K3AlO3(11-1) slab [No. 12]
functional: r²SCAN
IP: 3.1 eV

Dy2Ru2GaSi3 [No. 11]
functional: r²SCAN
formation enthalpy: -0.9 eV atom⁻¹